Calculated properties

With HSE06, we obtain for a neutral Ga interstitial in CaTi2Ga4 [I4/mmm] (28-atom cell) a DOS within ~0.4 eV of E<sub>F</sub> of 0.485 states/eV per atom.

With r²SCAN+rVV10, we obtain for V<sub>2</sub>Cl<sub>3</sub>Br<sub>3</sub> [P-62m, no. 189] a DOS within ~0.4 eV of E<sub>F</sub> of 0.501 states/eV per atom, a spin polarization near the Fermi level of 99.97 % and a maximum atom-resolved spin moment of 1.928 μ_B.

With MS-B86bl, we obtain for CoPd<sub>3</sub>Zr<sub>2</sub>Si<sub>4</sub> [C222, no. 21] a DOS within ~0.4 eV of E<sub>F</sub> of 0.428 states/eV per atom, a spin polarization near the Fermi level of 5.75 %, a maximum atom-resolved spin moment of 1.125 μ_B and a mixing energy relative to Co<sub>2</sub>ZrSi<sub>2</sub> and Pd<sub>2</sub>ZrSi<sub>2</sub> in the I4/mmm structure of 14.59 meV atom⁻¹.

With r²SCAN+SOC, we obtain for Pt3In [C2/m] a DOS within ~0.4 eV of E<sub>F</sub> of 0.577 states/eV per atom.

With LDA, we obtain for a Pt<sub>Ni</sub> center in YNi<sub>4</sub>Zn<sub>8</sub> [C2/m, no. 12] (site fraction 1/8) a DOS within ~0.4 eV of E<sub>F</sub> of 0.509 states/eV per atom.

Calculations on a Te<sub>Sb</sub> center in famatinite Cu<sub>3</sub>SbS<sub>4</sub> (site fraction 1/4) with r²SCAN+SOC yield a DOS within ~0.4 eV of E<sub>F</sub> of 0.306 states/eV per atom.

With PBEsol, we obtain for a Ge<sub>Sb</sub> center (site 2 of 4) in In<sub>3</sub>Ga<sub>2</sub>PSb<sub>4</sub> [R3m, no. 160] (site fraction 1/16) a DOS within ~0.4 eV of E<sub>F</sub> of 0.145 states/eV per atom.

With N12-SX, we obtain for LaGa<sub>2</sub> [Fd-3m, no. 227] a DOS within ~0.4 eV of E<sub>F</sub> of 0.379 states/eV per atom.

Calculations on a Ga<sub>B</sub> center (6-fold site) in Ta<sub>7</sub>Ru<sub>6</sub>B<sub>8</sub> [P6/m, no. 175] (site fraction 1/16) with r²SCAN+SOC yield a DOS within ~0.4 eV of E<sub>F</sub> of 0.408 states/eV per atom.

Calculations on Mn<sub>2</sub>Fe<sub>2</sub>PdNi<sub>5</sub> [Pmmm, no. 47] with PBEsol+SOC yield a DOS within ~0.4 eV of E<sub>F</sub> of 1.157 states/eV per atom, a maximum atom-resolved spin moment of 3.027 μ_B and a largest orbital moment magnitude on any atom of 0.053 μ_B.

With r²SCAN, we obtain for a neutral V<sub>Ti</sub> center (11-fold site) in Ti<sub>2</sub>Si [P31m, no. 157] (27-atom simulation cell) a DOS within ~0.4 eV of E<sub>F</sub> of 0.799 states/eV per atom.

Calculations on La<sub>2</sub>Sc<sub>2</sub>Bi<sub>2</sub>P [I4/mmm, no. 139] with r²SCAN yield a DOS within ~0.4 eV of E<sub>F</sub> of 0.863 states/eV per atom.

Calculations on Ce3InC [R-3m] with PBEsol yield a DOS within ~0.4 eV of E<sub>F</sub> of 3.002 states/eV per atom, a spin polarization near the Fermi level of 32.15 % and a maximum atom-resolved spin moment of 0.384 μ_B.

Calculations on a neutral O<sub>i</sub> center in Ca<sub>3</sub>TaO<sub>6</sub> [R-3, no. 148] (40-atom simulation cell) with v2-sregTM yield a DOS within ~0.4 eV of E<sub>F</sub> of 0.568 states/eV per atom.

With HSE06, we obtain for an O<sub>N</sub> center (next to 2 Hf and 4 Ti) in HfTi<sub>7</sub>C<sub>2</sub>N<sub>2</sub> [Pmm2, no. 25] (site fraction 1/6) a DOS within ~0.4 eV of E<sub>F</sub> of 0.386 states/eV per atom.

Calculations on a neutral Nb<sub>Pd</sub> center (site 2 of 4) in Hf<sub>2</sub>NbPd<sub>9</sub> [P4/mmm, no. 123] (24-atom simulation cell) with HSE06 yield a DOS within ~0.4 eV of E<sub>F</sub> of 0.381 states/eV per atom.

Calculations on a neutral Au<sub>Sb</sub> center (next to 2 Co) in Co<sub>3</sub>AuSb<sub>12</sub> [R-3, no. 148] (32-atom simulation cell) with HSE06 yield a DOS within ~0.4 eV of E<sub>F</sub> of 0.231 states/eV per atom.

With HISS, we obtain for Sc<sub>8</sub>P<sub>3</sub>S<sub>4</sub>O [R-3m, no. 166] a DOS within ~0.4 eV of E<sub>F</sub> of 0.303 states/eV per atom.

Calculations on a Pt<sub>Au</sub> center (14-fold site) in BaAu<sub>8</sub>Zn<sub>4</sub> [C2/m, no. 12] (site fraction 1/16) with PBEsol yield a DOS within ~0.4 eV of E<sub>F</sub> of 0.292 states/eV per atom.

Calculations on Cu3AuLi16 [I4/m] with PBEsol yield a DOS within ~0.4 eV of E<sub>F</sub> of 0.377 states/eV per atom and a mixing energy relative to AuLi<sub>4</sub> and CuLi<sub>4</sub> in the I4/m structure of 0.299 meV atom⁻¹.

With PBEsol+SOC, we obtain for Ti2CrGa2 [P4/mbm] a DOS within ~0.4 eV of E<sub>F</sub> of 0.877 states/eV per atom, a maximum atom-resolved spin moment of 2.159 μ_B and a largest orbital moment magnitude on any atom of 0.017 μ_B.

With HSE06, we obtain for a Ge<sub>Sn</sub> center in Ba<sub>4</sub>LaSn<sub>3</sub>O<sub>12</sub> [Im-3m, no. 229] (site fraction 1/6) a DOS within ~0.4 eV of E<sub>F</sub> of 0.510 states/eV per atom.

Calculations on O substituting for F (2-fold site) in PdAgF4 [C2/c] (1 in 16) with OFR2 yield a DOS within ~0.4 eV of E<sub>F</sub> of 0.416 states/eV per atom.

Calculations on Ga substituting for Al (site 3 of 4) in TiNi2Al5 [P2/m] (1 in 20) with HISS yield a DOS within ~0.4 eV of E<sub>F</sub> of 0.375 states/eV per atom.